When a Si_Al-Mg_Al pair in α-alumina (space group R3̄c) (charge -1, spin 1/2, about C1 symmetry, nucleus: O with 1 Si at 1.74 Å and 3 Al at 1.87 to 2.12 Å, 1.74 Å from the atom with the most spin) is calculated with r2SCAN on HSE06 geometries (remark: this charge is never the stable one; in a test radical the isotropic part was over 25% off the all-electron value), the Fermi contact hyperfine coupling a_iso of ¹⁷O is -104 MHz and the electron–nuclear dipolar coupling constant T for ¹⁷O (A∥ = A_iso + 2T) is -7.94 MHz. We ran HSE06 on a Ti_Hf-Si_Hf pair in polar orthorhombic hafnium oxide (space group Pca2₁) (charge +1, spin 1/2, about C1 symmetry, nucleus: O with 1 Si at 1.83 Å and 2 Hf at 2.47 to 2.58 Å, with the most spin) (remark: a lower, rearranged state exists; the electron may be partly the host's own) and found that its Fermi contact hyperfine coupling a_iso of ¹⁷O is -51.6 MHz, its electron–nuclear dipolar coupling constant T for ¹⁷O (A∥ = A_iso + 2T) is -115 MHz, its oxygen-17 quadrupole coupling constant (QCC) is -11.5 MHz, its EFG asymmetry parameter η is 0.68, its atomic spin population (Voronoi partitioning) is 0.748 electrons and its net s-electron spin within the atom's projector augmented-wave sphere is 0.012 electrons. When the point defect Cd_Ga in β-gallium oxide (charge 0, spin 1/2, on the Ga site with 6 O at a mean 2.00 Å, about C1 symmetry, nucleus: O with 3 Ga at 1.86 to 2.07 Å and 1 Cd at 2.21 Å, 4.35 Å from the atom with the most spin) is calculated with PBEsol on HSE06 geometries, the Fermi contact hyperfine coupling a_iso of ¹⁷O is -20.4 MHz, the electron–nuclear dipolar coupling constant T for ¹⁷O (A∥ = A_iso + 2T) is -22.4 MHz, the oxygen-17 quadrupole coupling constant (QCC) is -2.17 MHz and the atomic spin population (Voronoi partitioning) is 0.140 electrons. We ran HSE06 on a Mg_Zr-C_O pair in monoclinic zirconia (space group P2₁/c) (charge -1, spin 1/2, on the O site with 3 Zr at a mean 2.09 Å, about C1 symmetry, nucleus: O with 4 Zr at 2.15 to 2.29 Å, 4.77 Å from the atom with the most spin) (remark: this charge is never the stable one) and found that its Fermi contact hyperfine coupling a_iso of ¹⁷O is -4.25 MHz, its electron–nuclear dipolar coupling constant T for ¹⁷O (A∥ = A_iso + 2T) is -1.10 MHz, its oxygen-17 quadrupole coupling constant (QCC) is -0.56 MHz, its EFG asymmetry parameter η is 0.70, its atomic spin population (Voronoi partitioning) is 0.007 electrons and its net s-electron spin within the atom's projector augmented-wave sphere is 0.001 electrons. We ran PBEsol on HSE06 geometries on a Va_O-Si_La pair in hexagonal lanthanum oxide (charge +2, spin 1/2, on the O site with 6 La at a mean 2.73 Å, about Cs symmetry, nucleus: O with 1 Si at 1.65 Å and 3 La at 2.65 to 2.84 Å, 5.35 Å from the atom with the most spin, mean of 2 alike) and found that its Fermi contact hyperfine coupling a_iso of ¹⁷O is -7.22 MHz, its electron–nuclear dipolar coupling constant T for ¹⁷O (A∥ = A_iso + 2T) is -0.92 MHz, its oxygen-17 quadrupole coupling constant (QCC) is -2.80 MHz and its atomic spin population (Voronoi partitioning) is 0.038 electrons. We ran r2SCAN on HSE06 geometries on a Hᵢ-F_O pair in hafnium silicate (space group I4₁/amd) (charge +1, spin 1/2, about C1 symmetry, nucleus: O with 1 Si at 1.60 Å and 2 Hf at 2.20 to 2.24 Å, 2.61 Å from the atom with the most spin) (remark: this charge is never the stable one; in a test radical the isotropic part was over 25% off the all-electron value) and found that its Fermi contact hyperfine coupling a_iso of ¹⁷O is -8.82 MHz and its electron–nuclear dipolar coupling constant T for ¹⁷O (A∥ = A_iso + 2T) is -4.01 MHz. We ran DD-PBE0 on HSE06 geometries on Zr on Si's site next to interstitial Cu in alpha-quartz SiO2 (space group P3221) (charge 0, spin 1/2, about C1 symmetry, nucleus: O with 2 Si at 1.63 to 1.64 Å and 1 Cu at 2.19 Å, 2.19 Å from the atom with the most spin) (remark: this charge is never the stable one) and found that its Fermi contact hyperfine coupling a_iso of ¹⁷O is -20.6 MHz, its electron–nuclear dipolar coupling constant T for ¹⁷O (A∥ = A_iso + 2T) is -1.73 MHz, its oxygen-17 quadrupole coupling constant (QCC) is -5.26 MHz and its atomic spin population (Voronoi partitioning) is 0.016 electrons. We ran HSE06 on the point defect Ni_Y in bixbyite yttrium oxide (charge 0, spin 1/2, on the Y site with 6 O at a mean 2.28 Å, about Ci symmetry, nucleus: O with 1 Ni at 2.00 Å and 3 Y at 2.32 to 2.37 Å, 2.0 Å from the atom with the most spin, mean of 2 alike) and found that its Fermi contact hyperfine coupling a_iso of ¹⁷O is -2.70 MHz, its electron–nuclear dipolar coupling constant T for ¹⁷O (A∥ = A_iso + 2T) is 8.69 MHz, its oxygen-17 quadrupole coupling constant (QCC) is -6.10 MHz, its EFG asymmetry parameter η is 0.10, its atomic spin population (Voronoi partitioning) is -0.064 electrons and its site-projected net spin of p character (PAW sphere) is -0.055 electrons.